Calculated properties

When IrCa$_{3}$ [Cmcm, #63] is calculated with r2SCAN+rVV10, the principal EFG component V$_{zz}$ at the Ir site is 6.16 ×10²¹ V/m², the EFG asymmetry parameter η at the Ir site is 0.23, the Ir quadrupolar coupling constant C$_{Q}$ (absolute value) is 122 MHz and the highest NQR transition frequency for Ir is 61.3 MHz.

We ran r2SCAN meta-GGA on IrDyGe [Pnma, #62] and found that its principal EFG component V$_{zz}$ at the Ir site is 14.0 ×10²¹ V/m², its EFG asymmetry parameter η at the Ir site is 0.89, its Ir quadrupolar coupling constant C$_{Q}$ (absolute value) is 275 MHz and its highest NQR transition frequency for Ir is 155 MHz.

When Ga$_{4}$PdIrSc$_{2}$ [Amm2, #38] is calculated with r2SCAN meta-GGA, the principal EFG component V$_{zz}$ at the Ir site is 11.9 ×10²¹ V/m², the EFG asymmetry parameter η at the Ir site is 0.13, the Ir quadrupolar coupling constant C$_{Q}$ (absolute value) is 235 MHz and the highest NQR transition frequency for Ir is 118 MHz.

We ran r2SCAN meta-GGA on Zn$_{4}$IrY$_{5}$ [P4/mmm, #123] and found that its principal EFG component V$_{zz}$ at the Ir site is -1.84 ×10²¹ V/m², its EFG asymmetry parameter η at the Ir site is 0.00, its Ir quadrupolar coupling constant C$_{Q}$ (absolute value) is 36.3 MHz and its highest NQR transition frequency for Ir is 18.1 MHz.

We ran r2SCAN meta-GGA on SrHfZrIr2 [I-4m2] and found that its principal EFG component V$_{zz}$ at the Hf site is 20.6 ×10²¹ V/m².

When AgPt$_{4}$Pd$_{4}$ [I4/mmm, #139] is calculated with r2SCAN meta-GGA, the principal EFG component V$_{zz}$ at the Ag site is 0.41 ×10²¹ V/m².

We ran r2SCAN meta-GGA on Sr4Mg3Ir2 [C2/m] and found that its principal EFG component V$_{zz}$ at the Ir site is 12.2 ×10²¹ V/m², its EFG asymmetry parameter η at the Ir site is 0.92, its Ir quadrupolar coupling constant C$_{Q}$ (absolute value) is 241 MHz and its highest NQR transition frequency for Ir is 136 MHz.

When AgHg2InSe4 [I-42m] is calculated with r2SCAN+rVV10, the principal EFG component V$_{zz}$ at the Hg site is -0.41 ×10²¹ V/m², the EFG asymmetry parameter η at the Hg site is 0.00, the Hg quadrupolar coupling constant C$_{Q}$ (absolute value) is 3.83 MHz and the highest NQR transition frequency for Hg is 1.91 MHz.

When Y2NiPtSi4 [Amm2] is calculated with r2SCAN meta-GGA, the principal EFG component V$_{zz}$ at the Pt site is 2.80 ×10²¹ V/m² and the EFG asymmetry parameter η at the Pt site is 0.75.

We ran r2SCAN meta-GGA on Ba2IrSi [P-3m1] and found that its principal EFG component V$_{zz}$ at the Ir site is -28.0 ×10²¹ V/m² and its EFG asymmetry parameter η at the Ir site is 0.00.

When Au$_{2}$RuLa$_{6}$ [P2$_{1}$/c, #14] is calculated with r2SCAN meta-GGA, the principal EFG component V$_{zz}$ at the Au site is -12.5 ×10²¹ V/m² and the EFG asymmetry parameter η at the Au site is 0.99.

When Hg2GePo4 [I-4] is calculated with r2SCAN+rVV10, the principal EFG component V$_{zz}$ at the Ge site is -0.26 ×10²¹ V/m², the Ge quadrupolar coupling constant C$_{Q}$ (absolute value) is 1.25 MHz and the highest NQR transition frequency for Ge is 0.209 MHz.

When Sc3AuSi3 [Pnma] is calculated with r2SCAN meta-GGA, the principal EFG component V$_{zz}$ at the Au site is 6.00 ×10²¹ V/m², the EFG asymmetry parameter η at the Au site is 0.37, the Au quadrupolar coupling constant C$_{Q}$ (absolute value) is 79.4 MHz and the highest NQR transition frequency for Au is 40.6 MHz.

We ran r2SCAN meta-GGA on Ga$_{2}$AuRhCa [P4/nmm, #129] and found that its principal EFG component V$_{zz}$ at the Au site is 14.0 ×10²¹ V/m², its EFG asymmetry parameter η at the Au site is 0.00, its Au quadrupolar coupling constant C$_{Q}$ (absolute value) is 185 MHz and its highest NQR transition frequency for Au is 92.6 MHz.

When HfCe$_{3}$K$_{4}$S$_{8}$ [R$\bar{3}$m, #166] is calculated with r2SCAN+rVV10, the principal EFG component V$_{zz}$ at the Hf site is -2.72 ×10²¹ V/m², the EFG asymmetry parameter η at the Hf site is 0.01, the Hf quadrupolar coupling constant C$_{Q}$ (absolute value) is 222 MHz and the highest NQR transition frequency for Hf is 47.5 MHz.

When La3MgIr [P-1] is calculated with r2SCAN meta-GGA, the principal EFG component V$_{zz}$ at the Ir site is 27.2 ×10²¹ V/m² and the EFG asymmetry parameter η at the Ir site is 0.85.